First-principles data

- bixbyite yttria, missing Y atom complexed with a Hf-for-Y substitution, charge -1, spin 1/2, on the Y site with 6 O at a mean 2.28 Å and the Y site with 6 O at a mean 2.28 Å, about C1 symmetry, nucleus: Y with 6 O at 2.11 to 2.40 Å, 2.4 Å from the atom with the most spin: HSE06 (remark: this charge is never the stable one) ∫(ρ↑ − ρ↓) dV over the atom's Voronoi cell -0.005 electrons, s-orbital spin population in the atom's PAW sphere -0.001 electrons, local p-channel spin population (PAW-sphere projection) -0.002 electrons, d-projected spin magnetization within the atom's PAW sphere -0.006 electrons, f-orbital spin population in the atom's PAW sphere 0.001 electrons
- O-deficient site (V_O) with 2 F added, close to the a-HfO2/a-InGaZnO4 interface, distance from interface 2 into the amorphous InGaZnO4: 2.0 Å: HSE06 (remark: one site in one model) total spin magnetization in charge state +1 1 μB, Hirshfeld spin moment of the O atom carrying the most spin, charge state +1 0.75 μB